Computed values

melt-quenched amorphous Si0.69La0.25Zr0.06Ox; r²SCAN+rVV10 (remark: a learned potential made the glass; this method failed its lab check; its conductivities tend to be low); 100 K thermal conductivity by the Allen-Feldman (AF) method 0.365 W m⁻¹ K⁻¹; 150 K thermal conductivity by the Allen-Feldman (AF) method 0.486 W m⁻¹ K⁻¹; 200 K thermal conductivity by the Allen-Feldman (AF) method 0.571 W m⁻¹ K⁻¹; 250 K thermal conductivity by the Allen-Feldman (AF) method 0.632 W m⁻¹ K⁻¹; 400 K thermal conductivity by the Allen-Feldman (AF) method 0.742 W m⁻¹ K⁻¹; 500 K thermal conductivity by the Allen-Feldman (AF) method 0.782 W m⁻¹ K⁻¹
melt-quenched amorphous indium gallium zinc oxide (In0.61Ga0.32Zn0.07O1.465); r²SCAN+rVV10 (remark: a learned potential made the glass; this method failed its lab check; its conductivities tend to be low); 600 K thermal conductivity by the Allen-Feldman (AF) method 0.874 W m⁻¹ K⁻¹